Computed values

the reaction H2O2* → 2 OH* on Ir(111) precovered with 1.9 hfac per nm² (1.61 nm² cell, hfac: hexafluoroacetylacetonate) was studied in harmonic transition-state theory on r2SCAN+rVV10//rev-vdW-DF2 (remark: the same calculation in rev-vdW-DF2 missed its lab check on clean surfaces' barriers; the saddle has no imaginary mode on a rigid slab; any barrier to entering the layer is left out; the saddle is mainly another motion than the bond's breaking), where its log₁₀ of the reaction probability per gas-surface collision at 300 °C, without blocking by the layer equals 0.0.

Within harmonic transition-state theory on RPBE//rev-vdW-DF2, the reaction Al(C₂H₅)₃* → Al(C₂H₅)₂* + C₂H₅* on Al/Ni-terminated NiAl(110) precovered with 1.2 acac per nm² (1.64 nm² cell, acac: acetylacetonate) (remark: may be too fast, as any rise to the separated fragments isn't counted) is found to have a log₁₀ of the reaction probability per gas-surface collision at 300 °C, without blocking by the layer of -13.7.

Within harmonic transition-state theory on rev-vdW-DF2, the reaction CuI* → Cu* + I* on Al-terminated θ-CuAl2(001) precovered with 21.9 Cu per nm² (1.46 nm² cell) (remark: this method missed its lab check on clean surfaces' barriers; the layer has a lower arrangement that the search missed; the barrier may be far too high, as the path may not begin at the reactant's lowest pose; the surface itself rearranges; counts from the reactant's rearranged layer; the top may be too high, as its layer is in a higher form than the reactant's; the layer is metastable) is found to have a log10 of the reactive sticking coefficient at 300 °C of 0.0.

Within harmonic transition-state theory on optB88-vdW//rev-vdW-DF2, SiH₃Cl* → SiH₃* + Cl* on Ni/Si-terminated NiSi(111) with 1.9 Me-amd per nm² (1.54 nm² cell, Me-amd: N,N'-dimethylacetamidinate) (remark: the same calculation in rev-vdW-DF2 missed its lab check on clean surfaces' barriers; the saddle has no imaginary mode on a rigid slab; the layer rearranges into a higher form than its reference, and a lower one may exist; the search may have missed a lower arrangement of the layer; a lower path, on which other bonds change too, may exist; the barrier may be too low, as DFT didn't follow the whole path; getting through the layer probably has a higher barrier) is found to have a log₁₀ of the reaction probability per gas-surface collision at 300 °C, without blocking by the layer of -3.8.